DFT results

amorphous InGaZnO4 of low density (5.53 g/cm³), nearest metal to an H on metal at an O vacancy holding two H (charge 0) / LAK on r²SCAN geometries (remark: such values missed their lab check; a learned potential made the glass; some sites include a lasting rearrangement of the glass) / upper end of the range of unsigned ⁷¹Ga quadrupole couplings C_Q at 6 such gallium sites: 24.7 MHz / 1σ scatter in the magnitude of C_Q(⁷¹Ga) over 6 sites occupied by Ga: 6.4 MHz